Computed values

Q: What does r2SCAN+rVV10 give for Ag1 Ca2 Lu1 Se4 [Cmmm]?
A: The volume per atom is 24 Å³ per atom.

Q: What does hybrid DFT (HSE06) give for Hf1 S4 Se2 Zr1 [Pm]?
A: The calculated minimum direct band gap is 1.42 eV.

Task: estimate the r2SCAN+rVV10 result for Bi1 Na1 [P4/mmm].
Answer: E_f -0.4 eV/atom
As measured, Bi1 Na1 (P4/mmm) has a formation enthalpy of -15.6 kcal/mol, or -0.338 eV/atom (298 K).

Q: What does DFT (r2SCAN) give for titanium azide trichloride [P-1]?
A: The mean screening shift of the N 1s core level is 2.05 eV.